Task: estimate the DFT-LDA result for monoclinic AlGaO3 (space group C2/m, #12) (remark: doubtful: it includes the strain energy of another functional's geometry).
Answer: ΔHf -2.71 eV/atom